Computed values

| Formula | Symmetry | System | Method | Remark | O-O-Si angle [°] |
|---|---|---|---|---|---|
| α-quartz SiO₂ | #154 | native O interstitial adjacent to a native O interstitial, charge -2, C1 symmetry, atom: the other of the defect's two O, with 1 O and 1 Si as neighbours | r²SCAN | further local modes may be missing | 104 |